Computed values

1. delafossite LaCuO2, (10-10) in-plane biaxial strain of -0.8%: PBEsol E_strain 1.529 meV atom⁻¹, average in-plane stress (σxx + σyy)/2 (tensile > 0) -1.594 GPa
2. Cd7 S1 Te6 (R3m, No. 160), (0001) in-plane biaxial strain of +0.5%: Stillinger-Weber (force field) E_strain 0.439 meV atom⁻¹, average in-plane stress (σxx + σyy)/2 (tensile > 0) 0.447 GPa
3. Ag2 Se2 Si1 Te2 Zn1 (C2, No. 5), -2% uniaxial strain parallel to [100]: r2SCAN E_strain 1.411 meV atom⁻¹, uniaxial stress σ (positive in tension) -0.811 GPa
4. CsCl-type CoSi, (001) in-plane biaxial strain of -3%: MACE-MPA-0 (machine-learned potential) E_strain 5.987 meV atom⁻¹, average in-plane stress (σxx + σyy)/2 (tensile > 0) -2.967 GPa
5. Al1 Ti3 (P63/mmc, No. 194), (11-20) in-plane biaxial strain of -1%: MACE-MPA-0+D3(BJ) (machine-learned potential) E_strain 1.692 meV atom⁻¹, average in-plane stress (σxx + σyy)/2 (tensile > 0) -1.631 GPa
6. Ag4 Al1 Sc5 (P4/mmm, No. 123), (100) in-plane biaxial strain of +1.5%: PET-OMat-S (machine-learned potential) E_strain 1.583 meV atom⁻¹, average in-plane stress (σxx + σyy)/2 (tensile > 0) 0.869 GPa
7. Co1 Ru5 Sn6 (C2/m, No. 12), (001) in-plane biaxial strain of +1.2%: r2SCAN (remark: doubtful) E_strain 3.704 meV atom⁻¹, average in-plane stress (σxx + σyy)/2 (tensile > 0) 2.417 GPa
8. Ni4 Pd5 (Immm, No. 71), uniaxial [100] strain of +2%, laterally clamped: MEAM (force field) E_strain 4.443 meV atom⁻¹, uniaxial stress σ (positive in tension) 5.148 GPa
9. Pd2 Pt6 Si1 (Immm, No. 71), -1% uniaxial strain parallel to [010]: PET-MAD-S 1.6 (machine-learned potential) E_strain 0.588 meV atom⁻¹, uniaxial stress σ (positive in tension) -1.320 GPa
10. ScBiO4 (Cmmm), +1% biaxial strain in the (010) plane, other dimensions held: vdW-DF3-opt1 E_strain 3.254 meV atom⁻¹, average in-plane stress (σxx + σyy)/2 (tensile > 0) 4.205 GPa
11. hexagonal GeSb4Te7, shear strain of +1.5% between the [0001] and [1-100] directions: r2SCAN+rVV10 E_strain 0.544 meV atom⁻¹, shear component of the stress tensor 0.376 GPa
12. As1 Bi1 Cd1 O5 (P-1, No. 2), (001) in-plane biaxial strain of +3%: MACE-MPA-0 (machine-learned potential) E_strain 7.229 meV atom⁻¹, average in-plane stress (σxx + σyy)/2 (tensile > 0) 2.350 GPa
13. HfPtGe (Pnma), +1.5% biaxial strain in the (010) plane, other dimensions held: r2SCAN E_strain 9.756 meV atom⁻¹, average in-plane stress (σxx + σyy)/2 (tensile > 0) 5.985 GPa
14. Co3 Pt1 (Pm-3m, No. 221), (110) in-plane biaxial strain of -1.6%: MEAM (force field) E_strain 7.846 meV atom⁻¹, average in-plane stress (σxx + σyy)/2 (tensile > 0) -6.333 GPa
15. Hf1 S2 Te4 Zr2 (Cm, No. 8), (001) in-plane biaxial strain of +2.4%: r2SCAN+D3(BJ) E_strain 10.02 meV atom⁻¹, average in-plane stress (σxx + σyy)/2 (tensile > 0) 2.421 GPa
16. GeAs2Te4 (R-3m), +0.5% biaxial strain in the (0001) plane: r2SCAN+rVV10 E_strain 0.402 meV atom⁻¹, average in-plane stress (σxx + σyy)/2 (tensile > 0) 0.477 GPa
17. Co4 Ge6 Hf1 (I-42m, No. 121), +1% uniaxial strain parallel to [110]: MACE-MPA-0 (machine-learned potential) E_strain 0.519 meV atom⁻¹, uniaxial stress σ (positive in tension) 1.148 GPa
18. K2 O6 Ti1 Zr1 (Cm, No. 8), -0.8% uniaxial strain parallel to [100]: r2SCAN+rVV10 E_strain 0.281 meV atom⁻¹, uniaxial stress σ (positive in tension) -0.855 GPa
19. Hf1 O1 S1 (P213, No. 198), uniaxial [001] strain of +3%, laterally clamped: PBEsol E_strain 9.180 meV atom⁻¹, uniaxial stress σ (positive in tension) 6.379 GPa
20. K1 O3 Ta1 (Pm-3m, No. 221), (110) in-plane biaxial strain of -1%: r2SCAN E_strain 3.676 meV atom⁻¹, average in-plane stress (σxx + σyy)/2 (tensile > 0) -4.400 GPa
21. Fe2 Ni1 (Immm, No. 71), +2% (010) biaxial strain, out-of-plane dimension fixed: MACE-MPA-0 (machine-learned potential) E_strain 8.430 meV atom⁻¹, average in-plane stress (σxx + σyy)/2 (tensile > 0) 5.596 GPa
22. O2 Si1 (P212121, No. 19), +2% (010) biaxial strain, out-of-plane dimension fixed: non-SCC DFTB (tight binding) E_strain 1.489 meV atom⁻¹, average in-plane stress (σxx + σyy)/2 (tensile > 0) 0.877 GPa
23. cubic perovskite SrNbO3, (111) in-plane biaxial strain of +0.8%: CHGNet 0.3.0 (machine-learned potential) E_strain 0.821 meV atom⁻¹, average in-plane stress (σxx + σyy)/2 (tensile > 0) 1.220 GPa
24. 36H-SiC (P3m1), -2.25% biaxial strain in the (0001) plane: r2SCAN E_strain 21.46 meV atom⁻¹, average in-plane stress (σxx + σyy)/2 (tensile > 0) -15.41 GPa